GGA-PBEsol predicts that TaCo3 (#166) has a K0 of 276 GPa.

r²SCAN gives MnNi6Al (P4/mmm) a K0 of 192 GPa.

r²SCAN predicts that Zr2Ni3P4 (#115) has a K0 of 175 GPa.

r2SCAN+rVV10 gives ordered SiTe0.5S0.5 (#11) a K0 of 27 GPa.

r²SCAN predicts that KNi2S2 (#139) has a K0 of 49 GPa.

r2SCAN+U predicts that Na4CrO5 (#79) has a K0 of 51 GPa.

r2SCAN+U predicts that Ni2FeSbO6 (#146) has a K0 of 199 GPa.

r2SCAN+rVV10 gives MgInAlS4 (#82) a K0 of 40 GPa.

r2SCAN+rVV10 gives ZnVAs2S6 (#5) a K0 of 37 GPa.

r2SCAN+rVV10 gives Pb3CdSe4 (#221) a K0 of 57 GPa.

r²SCAN gives Na4Fe3AlO8 (#1) a K0 of 79 GPa.

r²SCAN predicts that ZrCo6Ge6 (#191) has a K0 of 189 GPa.